DFT results

Crystal, Space group, System, Method, Remark, Result
adsorbate-free Cu(111), -, "one impact of a neutral 25 eV H atom, at normal incidence, aiming point 0.1 Å from the highest Cu atom, line of incidence 0.10 Å from surface Cu and 1.36 Å from Cu at a depth of 2.1 Å, substrate at 0 K, depths relative to the highest substrate atom, positive into the substrate", r2SCAN molecular dynamics, "the pseudopotentials make the closest collision's repulsion too high; one trajectory, not a mean; leaves out the loss to the electrons, which may be larger", "E_kin,proj(t = 0.1 fs) 25.05 eV; E_kin,proj(t = 1 fs) 26.03 eV; E_kin,proj(t = 1.9 fs) 27.04 eV; E_kin,proj(t = 2.8 fs) 20.93 eV; E_kin,proj(t = 3.4 fs) 0.63 eV; E_kin,proj(t = 4.4 fs) 23.60 eV"
a-Si3N4 with 4.3 NH2/nm² and 4.3 NH/nm², -, "etch step (*N)2SiF2 + HF(g) → (*N)SiF3 + *NH (HF breaking the Si-N back bond; once the site has reacted with 1 HF), central Si with r(Si–F) = 1.59, 1.61 Å and r(Si–N) = 1.73, 1.75 Å before reaction, scissile bond 1.73 Å, A_cell = 1.16 nm²", RPBE//r2SCAN+rVV10, "not checked against measurements; its edge-sharing tetrahedra may be unusually reactive; one patch of a glass that a learned potential made; one site of one small amorphous model; the surface is metastable, as it has a lower form", energy of reaction (infinitely separated reactants to product) 0.45 eV
fcc Rh(111)/H (12.4 atoms/nm²)/fcc Rh(111) interface, -, "stack order bottom → top, close-packed atomic rows parallel, both electrodes aligned", PBEsol, the same calculation in r2SCAN missed its lab check; an idealized interface, "W_sep,min 3.28 J/m²"
InF3 (01-12) surface, -, "reaction In* + 3 F* + 3 H2(g) → In vacancy + InH3(g) + 3 HF(g) at a top In atom (originally bonded to 6 F), 1.17 nm^2 surface supercell", r2SCAN+rVV10, this method missed its lab check on which materials etch, ΔE_rxn per atom removed (overall reaction) 6.40 eV
LaRh3Si2, No. 74, "r2SCAN cell and atomic positions, with b > a > c", r2SCAN with spin–orbit coupling, -, "resistivity–mean free path product for transport along a, constant-λ approximation 27.3 ×10⁻¹⁶ Ω m²; ρλ along the b axis at constant λ 44.9 ×10⁻¹⁶ Ω m²; c-axis ρ₀λ figure of merit in the constant-mean-free-path approximation 59.6 ×10⁻¹⁶ Ω m²; resistivity-mean free path product ρλ in the constant-λ approximation (from the orientationally averaged conductivity) 39.6 ×10⁻¹⁶ Ω m²"
Ru(0001) (clean surface), -, "HfCl4 adsorbed on a full inhibitor layer of C6H6 (bound by C6H6 → C6H6*; 2.5 per nm²), less one molecule per cell,, simulation cell cross-section 1.57 nm²", optB88-vdW//r2SCAN+rVV10, "not checked against measurements; the inhibitors move aside, over an unknown barrier", molecular adsorption energy (negative if bound) -2.38 eV
"aqueous reaction Si(OH)F2-NHSiH3 + HF2⁻ (Si–N scission, SiN_x cluster model)", -, "with 3 extra explicit water molecules and 1 M etchant, via an associative route", ωB97M-V/SMD//B3LYP-D4, this method missed its lab check; ωB97M-V's Si-N barriers are far below those from measured etch rates, gas-phase ΔEel part of the activation Gibbs energy at 25 °C -106.9 kJ mol⁻¹; contribution of implicit solvation to the free energy of activation at 25 °C 63.9 kJ mol⁻¹; contribution of the zero-point energy change to the free energy of activation at 25 °C 9.6 kJ mol⁻¹; thermal contribution to the activation enthalpy (excluding zero-point energy) at 25 °C -0.4 kJ mol⁻¹; −TΔ‡S (25 °C) 54.1 kJ mol⁻¹
N dangling bond (backed by two Si and one Ga) near the interface of Si3N4 on the polar faces of GaN, -, "1.3 Å into the amorphous Si3N4 from interface 1, the Ga face, (0001), of GaN against Si3N4, total charge +1, reaction: N-H + H on an anion → bare N + H2", HSE06 + transition-state theory with a kT/h prefactor, "one path at one site in one model; the bonds that change differ from those named; more than one step, with one saddle converged; a lower spin state wasn't relaxed; no saddle lies above both ends; not checked against measurements", "common logarithm of the forward rate coefficient in s⁻¹, with zero-point correction, at 125 °C -50.6; common logarithm of the forward rate coefficient in s⁻¹, with zero-point correction, at 400 °C -24.4"
"wurtzite Al0.75Sc0.25N doped with Zr (6.25% of cation sites), charge-compensated by cation vacancies (2.08% of cation sites)", -, "(0001) growth plane, +3% biaxial strain, disorder represented by a single quasi-random Al32Sc12Zr3N48 supercell", r2SCAN+rVV10, -, effective coordination number of Al 3.9; average length of bonds to Al 1.924 Å; effective coordination number of Sc 4.3; average length of bonds to Sc 2.123 Å; effective coordination number of Zr 4.6; average length of bonds to Zr 2.124 Å
the reaction SiBrI3* → SiI3* + Br* on Si-terminated Mo3Si(110), -, -, harmonic transition-state theory on rev-vdW-DF2, this method missed its lab check on barriers; it probably has a faster way to split; no saddle was found on the path, log10 k_fwd (s⁻¹) at 200 °C 8.3; log10 k_fwd (s⁻¹) at 300 °C 9.3; log10 k_fwd (s⁻¹) at 400 °C 10.0; log10 of the reverse reaction rate per site in s⁻¹ at unit coverages and 300 °C 5.6; log10 of the reaction probability per gas-surface collision at 300 °C 0.0
otherwise hydrogen-terminated 4H-SiC(0001) surface with steps one bilayer high, -, "reaction CH3* → CH2* + H* (decomposition of an adsorbed fragment; the group's H moves to a surface C atom that is two bonds from its site) at two neighbouring atoms of a step's edge (C-CH3 and bare C), periodic surface cell, 2.62 nm²", transition-state theory on ωB97M-V//r2SCAN+rVV10, r2SCAN+rVV10 missed its lab check on barriers, log10 of k in 1/s for the activated step at a temperature of 1100 °C 7.8; log10 of k in 1/s for the activated step at a temperature of 1350 °C 8.6; log10 of k in 1/s for the activated step at a temperature of 1600 °C 9.2
C vacancy near the interface of SiO2 on 4H-SiC(1-100), -, "on the 4H-SiC side, 5.6 Å from interface 1, site with 4 Si nearest neighbors", HSE06, one site in one model; this method missed its lab check, E(+2/+1) − EV in terms of the 4H-SiC valence band edge 1.48 eV; +2/+1 ionization level below the CBM of 4H-SiC 1.66 eV; (+2/+1) charge transition level above the VBM of amorphous SiO2 3.64 eV; CTL (+2/+1) depth below the a-SiO2 CBM 3.84 eV; E(+1/0) − EV in terms of the 4H-SiC valence band edge 1.67 eV; +1/0 ionization level below the CBM of 4H-SiC 1.46 eV
a-SiO2 with an OH site density of 4.1 sites/nm², -, "diethylzinc adsorbed on a full inhibitor layer of (dimethylamino)trimethylsilane (bound by SiMe3(NMe2) + H* → SiC3H9* + C2H7N; 2.8 per nm²), at a gas pressure of 10 Pa, in a 1.45 nm² simulation cell", transition-state theory on ωB97M-V//r2SCAN+rVV10, not checked against measurements; one patch of a glass that a learned potential made; the slab has a lower form; with estimated vibrations, "lg θeq for molecular adsorption at 250 °C, with no reactions considered -7.7"
zinc-blende InAs, F-43m, "H on As's site, in the growth that favours it most, with chemical potentials relative to the elements of -0.71 eV for H and -0.72 eV for As", r2SCAN+rVV10 with HSE06 band edges, a lower state may be missing; not checked against measurements, charge-state +2 formation energy (EF at the VB maximum) 2.01 eV; midgap formation energy 2.44 eV
gaseous MoSCl⁺, -, "triplet, cation of: chlorosulfidomolybdenum", ωB97X-D3(BJ), -, harmonic vibrational frequency of mode 1 of 3 (ascending order) 141 cm-1; harmonic vibrational frequency of mode 2 of 3 (ascending order) 473 cm-1; harmonic vibrational frequency of mode 3 of 3 (ascending order) 642 cm-1
reaction RuFCl2(g) → RuFCl(g) + Cl(g), -, -, CCSD(T)//ωB97X-D3(BJ), not checked against measurements, bond dissociation energy (BDE) at 0 K 2.32 eV